At the MACE-MPA-0 (machine-learned potential) level, Zn4HgS4Te (space group Cm) shows a min. optical phonon freq. at Γ (imag. as negative) of 33.61 cm^-1. According to HSEsol, Ta2W3 (space group I4/mmm) has a calculated band gap of 0.00 eV. At the HSE06 hybrid DFT level, Y2Pd5Si2 (space group P4/mmm) shows a calculated band gap of 0.00 eV. According to HSE06 hybrid DFT, the tantalum palladium silicide TaPd5Si (space group P4/mmm) has a near-Fermi-level density of states (DOS, window half-width ≈ 0.2 eV) of 0.530 states/eV per atom. At the r2SCAN meta-GGA level, CoPtCu5 intermetallic (space group R3m) (using the CoPtNi5 cell parameters) shows a near-Fermi-level density of states (DOS, window half-width ≈ 0.2 eV) of 0.404 states/eV per atom, a spin polarization P close to the Fermi level of -25.71 % and a maximum atom-resolved spin moment of 1.915 Bohr magnetons. At the GFN1-xTB (tight binding) level, In7P4As3 (space group R3m) (R3m order with 14% unlike pairs) shows an energy relative to the R3m ordering with 29% unlike pairs of 1.877 meV atom⁻¹. At the r2SCAN meta-GGA level, Mg4Cd4Te3SSe4 (space group P1) (on the lattice of Mg4Pb4Te3SSe4) shows a calculated band gap of 1.39 eV. According to r²SCAN+D3(BJ), CaZnAsI (space group R-3m) (+1.8% shear, axes [1-100] and [0001]) has a hole effective mass m_h* harmonically averaged over directions of 0.318 m_0, an elastic strain energy of 0.228 meV atom⁻¹ and a shear stress component of 0.138 GPa. At the HSE06 hybrid DFT level, the strontium zirconium tin oxide Sr2ZrSnO6 (space group P4/mmm) shows a V/N of 13.8 Å^3/atom. At the RPA@r²SCAN level, In4SnC2Se (space group P-6m2) shows a formation energy from the elements of 0.47 eV atom⁻¹. According to rVV10, RuCo2Ir2ZnGa2 (space group P4mm) has a net magnetic moment μ of 0.53 Bohr magnetons per atom. In the lab, I (Cmce) at ambient pressure shows a band gap of 1.24 eV. At the PBEsol+D3(BJ) level, I (space group I4/mmm) (at 6 GPa) shows a calculated band gap of 0.00 eV.